Formula & Symmetry & Functional & ρ(300 K) [micro-ohm cm] \\
\hline
HfTi$_2$O & No. 65 & PBEsol+SOC & 23 \\